r2SCAN+rVV10 run on SnHfS2Te2 in P2/m, nanosheet, 2 ML (remark: doubtful) finished: WF = 5.47 eV
DFT-PBEsol run on ThCd2 in P6/mmm, (11-20) surface, 5.0 Å film (remark: doubtful) finished: N(E) within ~0.2 eV of EF = 1.073 states/eV per atom
DFT-r2SCAN run on zinc(II) selenide in R3m finished: lattice parameter a = 4.000 Å, cell length c = 49.23 Å, ρ_calc = 5.271 g cm⁻³, mean nearest-neighbour distance = 2.452 Å, minimum interatomic distance = 2.451 Å; vs measured: ZnSe (sphalerite, F-43m): density 5.28 g/cm³
DFT-HSE06 run on Ga2Cu3Au6 in P-1, neutral gold on the gallium site, vs. pure elements, 33 atoms/cell (remark: doubtful: it includes the strain energy of another functional's geometry) finished: formation energy = 0.57 eV